* Rb2CdSnTe4 [I-42m], (100) surface, 13.1 Å film: DFT-PBEsol electron affinity χ 4.21 eV
* Mg2Rh [I4/mmm], neutral Rh vacancy, 27-atom cell, Mg-rich: DFT-r2SCAN formation enthalpy 0.49 eV
* Ti2VMo5N4 [Pmm2], neutral missing N atom (Va_N) (next to 5 Mo and 1 V), 24-atom host supercell: OFR2 N(E) within ~0.4 eV of E_F 0.580 states/eV per atom
* ordered Ta0.25Nb0.75Al3 [P2/m], Ge substituting for Al (GeAl) (site 1 of 6), sublattice concentration 1/24: HSEsol N(E) within ~0.4 eV of E_F 0.146 states/eV per atom
* ordered LuSe0.75S0.25 [Pm-3m], neutral S-on-Se antisite defect (SSe), 32-atom host supercell: DFT-r2SCAN N(E) within ~0.4 eV of E_F 0.446 states/eV per atom
* Cs2TiF6 [Fm-3m], (110) surface, 12.7 Å film: optB88-vdW (remark: doubtful: it includes the strain energy of another functional's geometry) surface energy γ 0.27 J/m²
* ordered Zr0.5Ti0.5As [P63mc]: DFT-HSE06 N(E) within ~0.4 eV of E_F 0.333 states/eV per atom
* yttrium hexaboride [Pm-3m], P substituting for B (PB), sublattice concentration 1/48: DFT (LDA) (remark: doubtful: it includes the strain energy of another functional's geometry) substitutional energy 3.22 eV
* Mg3SnSe4(100) surface [I-42m], thickness t = 15.4 Å: DFT-r2SCAN work function φ 5.51 eV
* CaCuAs [P-6m2], neutral missing Ca atom (VCa), 24-atom host supercell: DFT-r2SCAN average outward relaxation of the first-neighbor shell around the defect -0.010 Å, largest atomic shift in the host crystal 0.077 Å
* HoIn3(111) surface [Pm-3m], thickness t = 5.3 Å: DFT-r2SCAN (remark: doubtful: the average over energy may be far from the value at the Fermi level itself, and can even change the other way) N(E) within ~0.2 eV of E_F 1.145 states/eV per atom
* VCo3Si5 [I-4m2], Pt substituting for Co (Pt_Co) (next to 8 Si), sublattice concentration 1/12: DFT-PBEsol substitutional energy -0.12 eV